First-principles data

a free-standing (111) film of 3 cation layers cut from polar orthorhombic (Pca21) Hf0.5Zr0.5O2, polar axis c, Hf and Zr in alternate planes, bare by r²SCAN+rVV10 (remark: not checked against measurements) → out-of-plane distance between metal-ion layers 1 and 2, numbered from the positively poled face 2.919 Å, out-of-plane distance between metal-ion layers 2 and 3, numbered from the positively poled face 2.951 Å
unsupported 6-cation-layer HfO2 (001) slab cleaved from the monoclinic P21/c phase, oxygen replaced with nitrogen on both faces, 1 × (3 out, 2 in) per face per 26 Å² cell by r²SCAN+rVV10 (remark: not checked against measurements) → cation sublattice layer spacing L1–L2 (L1 at the surface, both faces averaged) 2.406 Å, cation sublattice layer spacing L2–L3 (L1 at the surface, both faces averaged) 2.599 Å, cation sublattice layer spacing L3–L4 (L1 at the surface, both faces averaged) 2.619 Å